Compound & Symmetry & System & Theory & Remark & Equilibrium activation energy of diffusion by Rh vacancies, from its most stable site (Rh-rich) [eV] & Equilibrium activation energy of diffusion by Rh vacancies, from its most stable site (Al-rich) [eV] \\
\hline
RhAl intermetallic & Pm3̄m & solute Pd atoms, element-rich limits at μ_i = μ_i(pure element) or where a vacancy formation energy reaches zero, other compounds neglected & PBEsol on r²SCAN geometries & the same calculation in r2SCAN missed its lab check; this route is in doubt & 6.28 & 3.36 \\